[DFT-HSE06] Sc3CoIn3Ge2 (10-10) (P-62m, No. 189), 12.1 Å slab (remark: doubtful: it includes the strain energy of another functional's geometry): surface energy γ = 1.02 J/m^2
[DFT-PBEsol] Ru2RhAl3 (10-10) (P-3m1, No. 164), 10.9 Å slab: vacuum work function = 4.53 eV
[DFT-PBEsol] TiCuAl (11-20) (P-6m2, No. 187), 6.3 Å slab: surface energy γ = 2.03 J/m^2
[DFT-HSE06] RbAgHgSe2 (010) (C2/m, No. 12), 4.4 Å slab: calculated band gap Eg = 2.90 eV
[PET-OMAD-S (machine-learned potential)] Sc4Zr2Al2SiC (I4/mmm): formation energy = -0.38 eV/atom
[DFT-PBEsol] MnSbS2Cl (Pnma), (010) surface, 5.7 Å film (remark: not the ground state): magnetic moment = 0.87 μ_B/atom
[DFT-r2SCAN] Fe4Pd5 (I4/mmm): magnetic moment = 1.60 μ_B/atom
[DFT-r2SCAN] Cs2PtHgBr6 (100) (I4/mmm, No. 139), 3.9 Å slab: surface energy γ = 0.17 J/m^2
[DFT-HSE06] Hf3ZrTi2N6 (P4/mmm), neutral Zr-on-Ti antisite, 48-atom cell, from the pure elements (remark: doubtful: it includes the strain energy of another functional's geometry): energy of formation = -0.24 eV
[DFT-HSE06] Mg7In2Ga2 (C2/m, No. 12), Tl at the In position (Tl_In), 1 of 6 replaced: density of states N(E) averaged over approximately EF ± 0.4 eV = 0.310 states/eV per atom
[AM05] zinc-blende MgSe (F-43m, No. 216), Mn at the Mg position (Mn_Mg), 1 of 27 replaced: calculated maximum gap around the Fermi energy = 2.244 eV, calculated energy separation between the highest filled and lowest empty states = 2.244 eV [expt.: undoped MgSe (zinc blende, F-43m): band gap = 4.05 eV (300 K)]
[DFT-HSE06] MgSc2HfO6 (R3, No. 146): calculated maximum gap around the Fermi energy = 6.372 eV, calculated energy separation between the highest filled and lowest empty states = 6.372 eV
[WC] Ti4ZnN3 (P6_3/mmc, No. 194), C at the N position (C_N) (site 2 of 2), 16.7% C doping: density of states N(E) averaged over approximately EF ± 0.4 eV = 0.508 states/eV per atom
[BEEF-vdW] LaZnAl (C2/m): calculated band gap Eg = 0.00 eV
[mBJ] CaWO4 (C2/c, No. 15), Ta at the W position (Ta_W), 1 of 4 replaced: total spin moment per cell = 1 Bohr magnetons, highest spin moment of any atom = 0.412 Bohr magnetons
[DFT-HSE06] KGdTe4 (100) (P4/nbm, No. 125), 13.5 Å slab: magnetic moment = 1.17 μ_B/atom